collision-limit rate theory on r2SCAN-D4//ωB97X-D3(BJ) run on gas-phase ligand exchange Cu(Me-amd) + Zn(C2H5)2 → Cu(C2H5) + Zn(Me-amd)(C2H5), Me-amd: N,N'-dimethylacetamidinate (remark: not checked against measurements; no saddle was found, and the real rate may be far lower; the pair may be trapped as a complex) finished: log10 of an upper bound on the rate constant in cm³ molecule⁻¹ s⁻¹ (100 °C, high-pressure limit) = -9.6, log10 of an upper bound on the rate constant in cm³ molecule⁻¹ s⁻¹ (200 °C, high-pressure limit) = -9.5, log10 of an upper bound on the rate constant in cm³ molecule⁻¹ s⁻¹ (300 °C, high-pressure limit) = -9.5, log10 of an upper bound on the rate constant in cm³ molecule⁻¹ s⁻¹ (400 °C, high-pressure limit) = -9.4
PBE0-D3(BJ)//ωB97X-D3(BJ) run on the gas-phase dissociation CFClI → CClI + F (remark: not checked against measurements) finished: bond dissociation energy at 0 K = 4.41 eV
HSE run on diamond (carbon), substitutional Se dopant finished: distance from the Se atom to its nearest neighbour, C (charge -1) = 1.83 Å, displacement of the Se atom from the lattice site (charge -1) = 0.28 Å
scalar-relativistic PBE0 run on isolated neutral W–Os diatomic system, lowest electronic state found, head-on collision, by centre-of-mass energy (remark: not checked against measurements; lacks spin-orbit coupling, which matters here) finished: distance of closest approach (at 1 eV) = 1.709 Å, distance of closest approach (at 3 eV) = 1.664 Å, distance of closest approach (at 10 eV) = 1.559 Å, distance of closest approach (at 30 eV) = 1.408 Å, distance of closest approach (at 100 eV) = 1.195 Å